At the rev-vdW-DF2 level, oxygen atom transfer from adsorbed MoO((CH3)3CN) to the Mo(321) surface leaving adsorbed Mo((CH3)3CN) (remark: this method puts whole depositions too far uphill) shows a reaction energy with each species adsorbed separately of 0.13 eV.

According to r²SCAN+rVV10, the reaction SiH2I2 → SiHI2* + H* at a full inhibitor layer of butanethiol (bound by BuSH → C4H9S* + ½ H2; 6.1 per nm²) on pristine Cu(111) (1.48 nm² supercell) (remark: not checked against measurements; other bonds change too; the inhibitors move aside, over an unknown barrier) has a reaction energy to the adsorbed products, relative to the separated reactants of 1.63 eV.

According to optB88-vdW//r²SCAN+rVV10, the reaction Hf(NMe2)4 → C8H23HfN4* + H* (by C-H scission; Hf(NMe2)4 = tetrakis(dimethylamido)hafnium) at a full inhibitor layer of pyridine (bound by pyridine → C5H4N* + H*; 3.8 per nm²), less one molecule per cell, on bare C54-TiSi2(001) (1.57 nm² cell) (remark: not checked against measurements; the slab has a lower form) has a reaction energy to the adsorbed products, relative to the separated reactants of -0.36 eV.

At the HSE06-D3(BJ)//r²SCAN+rVV10 level, the reaction N-H* + Ru(tmm)(CO)3 → N-Ru(CO)3(tmm·H)* (Ru(tmm)(CO)3 = tricarbonyl(trimethylenemethane)ruthenium) at a full inhibitor layer of CF3COOH (bound by CF3COOH + NH2* → C2O2F3* + NH3; 3.4 per nm²) on NH2/NH-terminated amorphous Si3N4 (4.3 NH2/nm², 4.3 NH/nm²) (1.16 nm² supercell) (remark: not checked against measurements; its edge-sharing tetrahedra may be unusually reactive; one patch of a glass that a learned potential made; the slab has a lower form) shows a reaction energy to the adsorbed products, relative to the separated reactants of 1.01 eV.

According to r²SCAN+rVV10//rev-vdW-DF2, the reaction Al(CH3)3F* → Al(CH3)3* + F* on Ru(0001) (remark: this method puts whole depositions too far uphill; a bond is so stretched that an adsorbate may be little more than its pieces; a pose with a barely broken bond is lower) has a reaction energy with each species adsorbed separately of 1.40 eV.

According to RPBE//rev-vdW-DF2, decomposition of adsorbed CCCCC to adsorbed CCCC and adsorbed atomic carbon on Al-terminated Al3Ta(110) (remark: not checked against measurements) has a reaction energy with each species adsorbed separately of 1.05 eV.

According to RPBE//rev-vdW-DF2, the reaction Rh(acac)* + H* → Rh* + Hacac* on Rh(111) (Hacac: acetylacetone (enol), acac: acetylacetonate) (remark: this method puts whole depositions too far uphill) has a reaction energy with each species adsorbed separately of 0.57 eV.

According to RPBE//rev-vdW-DF2, the reaction cyclo[CH2CH2CH2CH2CH]* → cyclo[CH2CH2CH2CHCH]* + H* on Si-terminated hexagonal MoSi2(10-11) (remark: not checked against measurements) has a reaction energy with each species adsorbed separately of -0.11 eV.

According to rev-vdW-DF2//r²SCAN+rVV10, the reaction HfCl4 → HfCl3* + Cl* at a full inhibitor layer of butanethiol (bound by BuSH + OH* → C4H9S* + H2O; 5.6 per nm²), less one molecule per cell, on OH-covered Cu2O(100) (5.6 bridging OH per nm²), a model for native Cu oxide (1.43 nm² supercell) (remark: not checked against measurements; a product has no bond to the surface, and might desorb; a surface atom is drawn up, over an unknown barrier) has a reaction energy to the adsorbed products, relative to the separated reactants of -1.01 eV.

According to optB88-vdW//rev-vdW-DF2, decomposition of adsorbed Ni(C2H4)Cl to adsorbed NiCl and adsorbed C2H4 on Al/Ni-terminated NiAl(110) (remark: this method puts whole depositions too far uphill) has a reaction energy with each species adsorbed separately of 0.74 eV.

According to ωB97M-V//r²SCAN+rVV10, the reaction O-H* + Ru(dmpd)2 → O-Ru(dmpd)* + Hdmpd (Ru(dmpd)2 = bis(2,4-dimethylpentadienyl)ruthenium) on amorphous HfO2 film surface with an areal OH density of 6.7/nm² (1.19 nm² supercell) (remark: not checked against measurements; one patch of a glass that a learned potential made) has a reaction energy to the adsorbed products, relative to the separated reactants of -0.35 eV, a reaction energy from the separated reactants to the separated products of 0.18 eV and a desorption energy E_des of the gas-phase product of 0.53 eV.

According to RPBE//rev-vdW-DF2, the dissociation of adsorbed CH3N(CH)CH2 into adsorbed CH3N(C)CH2 and H on Ir(111) (remark: not checked against measurements) has a reaction energy with each species adsorbed separately of 0.06 eV.

According to r²SCAN+rVV10//rev-vdW-DF2, the reaction SiH3SiH2SiH2* → SiH2SiH2* + SiH3* on Si-terminated NbSi2(10-12) (remark: not checked against measurements; an adsorbate has partly split) has a reaction energy with each species adsorbed separately of -0.85 eV.

According to rev-vdW-DF2, decomposition of adsorbed W(CO)6 to adsorbed W(CO)5 and adsorbed CO on the W(110) surface (remark: this method puts whole depositions too far uphill) has a reaction energy with each species adsorbed separately of -5.83 eV.

At the r²SCAN+rVV10//rev-vdW-DF2 level, the reaction Ni(CH2CHCH2)(Cp)* + H* → Ni(CH2CHCH2)* + CpH* on Si-terminated NiSi2(111) (remark: this method puts whole depositions too far uphill) shows a reaction energy with each species adsorbed separately of -1.62 eV.

According to r²SCAN+rVV10//rev-vdW-DF2, the elementary step SiHF3* + * → SiF3* + H* on Mo3Si(110) with Si termination (remark: not checked against measurements) has a reaction energy with each species adsorbed separately of 0.11 eV.

According to ωB97M-V//r²SCAN+rVV10 with a CCSD(T) cluster correction, the etch step (*Si)SiH2Cl → *SiH + SiHCl(g) (SiHCl leaving) on Si(111) with one H on each top Si atom (1.15 nm² surface cell) (remark: r2SCAN+rVV10 missed its lab check on desorption) has a net reaction energy after product desorption of 2.37 eV.

At the rev-vdW-DF2//r²SCAN+rVV10 level, the etch step (*Ge)2(*SiF)GeF + H(g) → (*Ge)2GeHF + *SiF• (H• breaking the Ge-Si dimer bond, from the Ge side) on F-terminated Si0.5Ge0.5(100)-(2×1) surface with one F per dimer atom (1.22 nm² surface cell) (remark: not checked against measurements; one random arrangement of the alloy) shows a ΔE_rxn (separated reactants → product) of -1.40 eV and a ΔE (separated reactants → product, best site) of -1.48 eV.

At the r²SCAN+rVV10 level, the reaction O-H* + HfCpCl3 → O-HfCl3* + CpH (HfCpCl3 = trichloro(cyclopentadienyl)hafnium) at a full inhibitor layer of (dimethylamino)trimethylsilane (bound by SiMe3(NMe2) + H* → SiC3H9* + C2H7N; 2.8 per nm²) on amorphous SiO2 film surface with an areal OH density of 4.1/nm² (1.45 nm² supercell) (remark: not checked against measurements; one patch of a glass that a learned potential made; the slab has a lower form) shows a reaction energy to the adsorbed products, relative to the separated reactants of 1.59 eV and a reaction energy from the separated reactants to the separated products of 0.49 eV.

According to r²SCAN+rVV10//rev-vdW-DF2, Ta(CH3)2(NH2)Cl2* decomposition to Ta(CH3)(NH2)Cl2* and CH3* over the N-terminated (10-11) facet of epsilon-TaN (remark: this method puts whole depositions too far uphill) has a reaction energy with each species adsorbed separately of -1.08 eV.

According to rev-vdW-DF2, Mo(NH2)(CO)3* dissociation to Mo(CO)3* + NH2* on β-Mo2N(001) (Mo/N termination) (remark: this method puts whole depositions too far uphill) has a reaction energy with each species adsorbed separately of 0.22 eV.

At the RPBE//rev-vdW-DF2 level, SiCl3CH3(a) → SiCl2CH3(a) + Cl(a) on CoSi(100)-Co/Si (remark: not checked against measurements; an adsorbed state has a lower form, perhaps behind a barrier) shows a reaction energy with each species adsorbed separately of -0.67 eV.

According to RPBE//rev-vdW-DF2, the reaction C2H5* → C2H4* + H* on Al-terminated Al3Ti(110) (remark: not checked against measurements) has a reaction energy with each species adsorbed separately of 0.93 eV.

At the ωB97M-V//r²SCAN+rVV10 level, the reaction O-H* + HfCpCl3 → O-HfCl3* + CpH (HfCpCl3 = trichloro(cyclopentadienyl)hafnium) on amorphous Al2O3 film surface with an areal OH density of 7.2/nm² (1.11 nm² supercell) (remark: not checked against measurements; one patch of a glass that a learned potential made; other bonds change too; the slab has a lower form) shows a reaction energy to the adsorbed products, relative to the separated reactants of -1.21 eV, a reaction energy from the separated reactants to the separated products of -0.68 eV and a desorption energy E_des of the gas-phase product of 0.53 eV.

At the r²SCAN+rVV10//rev-vdW-DF2 level, the reaction Ti(CH3)* → Ti* + CH3* on N/Ti-terminated TiN(100) (remark: this method puts whole depositions too far uphill) shows a reaction energy with each species adsorbed separately of 1.10 eV.

At the RPBE//rev-vdW-DF2 level, dissociation of adsorbed SiBrCl3 into SiBrCl2* and Cl* on Si-terminated t-WSi2(112) (tetragonal) (remark: not checked against measurements) shows a reaction energy with each species adsorbed separately of -1.46 eV.

According to rev-vdW-DF2//r²SCAN+rVV10, the reaction Si-H* + RuO4 → Si-(RuO4·H)* on 4H-SiC(0001), with one H on each top Si atom (0.98 nm² cell) (remark: not checked against measurements; on the hexagonally stacked one of this polytype's two terraces) has a reaction energy to the adsorbed products, relative to the separated reactants of -2.55 eV.

According to rev-vdW-DF2//r²SCAN+rVV10, the reaction N-H* + Hf(MeCp)2Me2 → N-Hf(MeCp)Me2* + MeCpH (Hf(MeCp)2Me2 = dimethylbis(methylcyclopentadienyl)hafnium) on AlN(0001) with 75% of the surface Al atoms bearing NH2 and 25% bearing NH3 (1.00 nm² supercell) (remark: not checked against measurements; the polar slab has an unscreened field) has a reaction energy to the adsorbed products, relative to the separated reactants of -0.16 eV, a reaction energy from the separated reactants to the separated products of 0.28 eV and a desorption energy E_des of the gas-phase product of 0.45 eV.

At the PBE0-D3(BJ) on r²SCAN+rVV10 geometries level, the reaction Si-O + HBr → Si-Br + H-O of one molecule with one Si-O bond in organosilicate glass (SiCOH) with CH2 as a quarter of its bridges (modelled as Si32C16O48H32) (at one 1.62 Å bond picked as typical, with the attacked Si bonded to 4 O, and the leaving O to 2 Si at an angle of 144° to the bond) (remark: the same calculation in r2SCAN+rVV10 missed its lab check on reaction energies; the glass is a bond-switching model; the attacked bond doesn't fully break) shows an energy of the product minus that of the free molecule plus the empty glass of 0.82 eV.